| compound | space group | case | functional | remark | result |
|---|---|---|---|---|---|
| MgPd3Pt2 | P-3m1 | on the lattice of MgPd3Ag2 | LDA (VWN) | - | density of states within about 0.2 eV of the Fermi energy 0.928 states/eV per atom |
| WSnS2Se2 | P-3m1, trigonal | - | LDA | - | cell volume per atom 20.5 A^3/atom |
| RbKZn2Sb2 | P-3m1, trigonal | - | WC | - | electron effective mass m* 0.05 m0 |
| RaCd2Sb2 | P-3m1, trigonal | at a pressure of 2 GPa | HSE06 | - | a 4.776 Å; cell parameter along the c axis 8.210 Å; density ρ 7.110 g/cc; mean NN distance 3.012 Å; shortest Sb nearest-neighbour distance 2.883 Å; first-shell Sb bond distance (max.) 2.961 Å |
| HfTi2GeC4 | P3m1, trigonal | - | EV93 | doubtful | harmonic mean of the directional hole effective masses 1.663 m0 |
| NaAg2AlF6 | Fm-3m, cubic | - | HSE06 | - | density ρ 4.921 g/cc; mean NN distance 2.051 Å; a 8.002 Å; average distance from the Na site to its 6 nearest neighbors 2.195 Å |
| CdZn4S3Te2 | R3m, rhombohedral | (11-20) in-plane biaxial strain of +1.5% | HSE06 | - | computed smallest direct gap 1.091 eV; strain energy per atom 3.621 meV atom⁻¹; mean biaxial stress (tension positive) 1.563 GPa |
| BeGaAlSe4 | I-4, tetragonal | (001) in-plane biaxial strain of +1.6% | WC | - | computed smallest direct gap 1.607 eV |